Calculated properties

r2SCAN gives the (001) surface of Fe8S7Cl [P4mm] a surface energy of 0.04 J/m².

r2SCAN gives the (130) surface of Pr3Lu3CrSbTe [Pnnm] a surface energy of 0.86 J/m².

r2SCAN+rVV10 gives a (110) slab of L21 Rh2MnSi a surface energy of 2.01 J/m².

r2SCAN predicts that a (110) slab of CoNiB [P4/mbm, tetragonal] has a surface energy of 2.78 J/m².

r2SCAN gives the (11-1) surface of TeO3 [C2] (remark: may be polar) a surface energy of 0.39 J/m².

r2SCAN predicts that the (111) surface of SiO2 [I-43m] (remark: may be polar) has a surface energy of 1.15 J/m². In experiments on SiO2 (amorphous), the mean surface energy is 0.27 J/m² (surface enthalpy).

r2SCAN predicts that a (211) slab of KNaTc2O6 [Fm-3m, cubic] has a surface energy of 0.89 J/m².

r2SCAN gives a (100) slab of ScHf3N4 [Pm-3m, cubic] a surface energy of 1.62 J/m².